Computed values

[r2SCAN+rVV10] GdBiO2Br2 (space group #99): average spin moment per Gd atom including induced moments = 7 μB
[r2SCAN+U+rVV10] double perovskite Cs2AgFeBr6: average spin moment per Fe atom including induced moments = 5 μB
[DFT (r2SCAN)] CoZn3 (space group #139) (remark: With all its spins parallel, the crystal lies 2.2 meV per spin above this order in r2SCAN, which is far less than in the model. So its spins don't follow the model, and none of these values can be relied on): average spin moment per Co atom including induced moments = 1.14 μB
[DFT (r2SCAN)] CoCr2Se4 (space group #12): average spin moment per Co atom including induced moments = 2.69 μB, average spin moment per Cr atom including induced moments = 2.87 μB
[r2SCAN+U] NaCrVCl6 (space group P-31c): average spin moment per Cr atom including induced moments = 3 μB, average spin moment per V atom including induced moments = 3 μB
[r2SCAN+U] Na2GaCrF8 (space group Cmmm): average spin moment per Cr atom including induced moments = 3 μB
[DFT (r2SCAN)] Na2RuCl6 (space group #14): average spin moment per Ru atom including induced moments = 2 μB
[DFT (r2SCAN)] Cu2FeInTe4 (space group #82): average spin moment per Fe atom including induced moments = 4.52 μB
[DFT (r2SCAN)] CuRuO3 (space group #204): average spin moment per Ru atom including induced moments = 1.87 μB
[r2SCAN+rVV10] C14H14MnN2O5S2 (space group #15): average spin moment per Mn atom including induced moments = 5 μB
[r2SCAN+U] Na3Mo(PO4)2 (space group #164): average spin moment per Mo atom including induced moments = 3 μB
[DFT (r2SCAN)] Tl2MnCrS4 (space group Fddd): average spin moment per Mn atom including induced moments = 4.53 μB, average spin moment per Cr atom including induced moments = 1.55 μB
[DFT (r2SCAN)] NaGdGe2O6 (space group #15): average spin moment per Gd atom including induced moments = 7 μB
[DFT (r2SCAN)] CsTl2MnI8 (space group #10): average spin moment per Mn atom including induced moments = 4.66 μB
[r2SCAN+rVV10] GdPSe2S2 (space group #2) (remark: Some of its fitted couplings may be false, so none of these values can be relied on): average spin moment per Gd atom including induced moments = 7 μB
[DFT (r2SCAN)] VNiRhZn (space group #99): average spin moment per V atom including induced moments = 2.02 μB
[r2SCAN+U] Nb3Mo(PO4)6 (space group #146): average spin moment per Mo atom including induced moments = 3 μB
[DFT (r2SCAN)] BaSr2Fe2O6 (space group #139): average spin moment per Fe atom including induced moments = 4.69 μB
[DFT (r2SCAN)] A15 V3Ge (space group #223): average spin moment per V atom including induced moments = 0.16 μB
[r2SCAN+rVV10] La4MnSe7 (space group #8): average spin moment per Mn atom including induced moments = 5 μB
[DFT (r2SCAN)] MgCo2Al (space group #123) (remark: With all its spins parallel, the crystal lies 22 meV per spin above this order in r2SCAN, which is far less than in the model. So its spins don't follow the model, and none of these values can be relied on): average spin moment per Co atom including induced moments = 1.02 μB
[r2SCAN+U] Na6MnO4 (space group P63mc): average spin moment per Mn atom including induced moments = 5 μB
[DFT (r2SCAN)] ScCo3B2 (space group P6/mmm): average spin moment per Co atom including induced moments = 0.38 μB
[DFT (r2SCAN)] CaTcO3 (space group #62): average spin moment per Tc atom including induced moments = 2.61 μB